Calculated properties

Within DFT-r2SCAN, ZrSi2 on GaSb(110) is found to have a γ_int of 0.68 J/m^2.

F-43m InSb(110) on P-4m2 Si3Ge(112) [diamond structure (110)] was studied in r²SCAN+rVV10, where its interface separation energy equals 1.39 J/m^2, its closest atomic contact across the interface equals 2.56 Å and its interfacial dipole shift equals -0.63 eV.

cubic LuPd(110) grown on orthorhombic Sc2Te3(001) was studied in r²SCAN+rVV10 (remark: this method failed a lab check: work of separation), where its interface separation energy equals 1.28 J/m^2.

Within HSE06 with spin–orbit coupling, Zn0.6875Mg0.3125S0.4375Se0.5625/Zn0.5625Cd0.4375S0.8125Te0.1875 on GaAs(001) is found to have a conduction band offset (Zn0.5625Cd0.4375S0.8125Te0.1875 relative to Zn0.6875Mg0.3125S0.4375Se0.5625) of -0.485 eV, a valence band offset (Zn0.6875Mg0.3125S0.4375Se0.5625 relative to Zn0.5625Cd0.4375S0.8125Te0.1875) of -0.409 eV, a calculated Eg(Zn0.6875Mg0.3125S0.4375Se0.5625) of 2.893 eV and a calculated Eg(Zn0.5625Cd0.4375S0.8125Te0.1875) of 1.999 eV.

an a-SiO2/largely crystalline HfO2 stack with a dipole layer of 50% Be/50% Ra oxide was studied in DFT-r2SCAN (remark: a learned potential made the glass), where its ΔVth equals -0.628 V, its added thickness equals 2.416 Å and its energy difference ΔE per cation relative to the parent oxide crystal equals -0.637 eV.

TiCr2 on AlGaAs2(001) was studied in DFT-r2SCAN, where its γ_int equals 0.41 J/m^2.

Within r²SCAN+rVV10, pyrochlore Gd2Sn2O7(110) grown on cubic Lu2Ti2O7(110) is found to have an interface separation energy of 2.88 J/m^2, a closest atomic contact across the interface of 1.95 Å and an interfacial dipole shift of -0.14 eV.

Within r²SCAN with HSE06 band edges, CdSe(0001) contacted by WSi2 (remark: this method failed a lab check: a barrier's change between two contacts on one III–V crystal; this method failed a lab check: a barrier's change between two nitrides or other such compounds on Si or Ge) is found to have a φBn of -0.46 eV and a φBp of 1.88 eV.